Computed values

compound & system & theory & remark & result \\
\hline
Ca-doped InSb (F-43m, 4.5×10²⁰ cm⁻³, 3.12% of In sites substituted) & non-SOC calculation, ordered array of charge-neutral dopants, undoped r2SCAN+rVV10 cell parameters & HSE06 on r2SCAN geometries & not checked against measurements & Fermi level position below the valence band maximum 0.183 eV; Fermi level position below the conduction band minimum 0.569 eV \\
cubic BN (F-43m) containing 5.3×10²¹ cm⁻³ substitutional C on N sites (6.25% site fraction) & periodic dopants in charge state q = 0, undoped lattice parameters from r2SCAN, w/o SOC & r2SCAN meta-GGA & not checked against measurements; the Fermi level is uncertain & Fermi level position below the valence band maximum 0.381 eV; Fermi level position below the conduction band minimum 5.037 eV \\
Ca-doped InP (F-43m, 3.1×10²⁰ cm⁻³, 1.56% of In sites substituted) & non-SOC calculation, ordered array of charge-neutral dopants, undoped r2SCAN+rVV10 cell parameters & r2SCAN meta-GGA & not checked against measurements & Fermi level position below the valence band maximum 0.098 eV; Fermi level position below the conduction band minimum 1.196 eV \\
P-doped ZnTe (F-43m, 2.8×10²⁰ cm⁻³, 1.56% of Te sites substituted) & non-SOC calculation, ordered array of charge-neutral dopants, undoped r2SCAN+rVV10 cell parameters & LAK on r2SCAN geometries & not checked against measurements & Fermi energy below the valence band edge for jellium doping of the pure host to the same hole density 0.102 eV \\
Zn-doped InSb (F-43m, 2.3×10²⁰ cm⁻³, 1.56% of In sites substituted) & non-SOC calculation, ordered array of charge-neutral dopants, undoped r2SCAN+rVV10 cell parameters & LAK on r2SCAN geometries & not checked against measurements & rigid-band Fermi energy measured downward from the valence band edge of the dopant-free host at matched hole density 0.126 eV; D(E_F) for rigid bands of the pure host at matched hole density 2.8e+21 per eV per cm³ \\
V-doped SiGe (F-43m, 3.7×10²⁰ cm⁻³, 1.56% of Ge sites substituted) & chemically ordered alloy, periodic neutral impurities, r2SCAN lattice of the undoped host, spin-orbit coupling neglected & r2SCAN meta-GGA & not checked against measurements & Fermi energy below the valence band edge for jellium doping of the pure host to the same hole density 0.190 eV \\
P-4m2 GaAlAs2 with 6.8×10²⁰ Cd atoms/cm³ occupying 6.25% of the Al positions & chemically ordered alloy, periodic neutral impurities, r2SCAN lattice of the undoped host, spin-orbit coupling neglected & HSE06 on r2SCAN geometries & not checked against measurements & rigid-band Fermi energy measured downward from the valence band edge of the dopant-free host at matched hole density 0.188 eV; D(E_F) for rigid bands of the pure host at matched hole density 5.7e+21 per eV per cm³ \\
Ge-doped GaP (F-43m, 3.9×10²⁰ cm⁻³, 1.56% of P sites substituted) & periodic dopants in charge state q = 0, undoped lattice parameters from r2SCAN, w/o SOC & r2SCAN meta-GGA & not checked against measurements & Fermi level position below the valence band maximum 0.126 eV; Fermi level position below the conduction band minimum 1.854 eV \\
Mg-doped AlP (F-43m, 3.8×10²⁰ cm⁻³, 1.56% of Al sites substituted) & periodic dopants in charge state q = 0, undoped lattice parameters from r2SCAN, w/o SOC & r2SCAN meta-GGA & not checked against measurements & Fermi energy below the valence band edge for jellium doping of the pure host to the same hole density 0.080 eV \\
BAs (F-43m) with a substitutional silicon concentration of 1.1×10²¹ cm⁻³ (3.12% of the arsenic sublattice) & periodic dopants in charge state q = 0, undoped lattice parameters from r2SCAN, w/o SOC & r2SCAN meta-GGA & not checked against measurements & Fermi level position below the valence band maximum 0.377 eV; Fermi level position below the conduction band minimum 1.693 eV \\
Si-doped GaP (F-43m, 7.7×10²⁰ cm⁻³, 3.12% of P sites substituted) & periodic dopants in charge state q = 0, undoped lattice parameters from r2SCAN, w/o SOC & LAK on r2SCAN geometries & not checked against measurements & Fermi energy below the valence band edge for jellium doping of the pure host to the same hole density 0.207 eV \\
Be-doped Ge (Fd-3m, 3.12 at.% substitutional Be, 1.4×10²¹ cm⁻³) & neutral dopants arranged periodically, fixed undoped r2SCAN cell, without spin-orbit interaction, E_c evaluated at L & LAK on r2SCAN geometries & not checked against measurements & Fermi level position below the valence band maximum 0.725 eV; Fermi level position below the conduction band minimum 1.406 eV \\